Sc2O2S (space group C2/c); PBEsol; low-frequency dielectric constant 31.8
BaSnWO6 (space group P312), in the SrSnWO6 lattice; r2SCAN; low-frequency dielectric constant 14.3
HgTl2F2 (space group I4/mmm); r2SCAN; low-frequency dielectric constant 11.1
foordite SnNb2O6, -3.6% [100] uniaxial strain, lateral dimensions fixed; PBEsol; low-frequency dielectric constant 53.0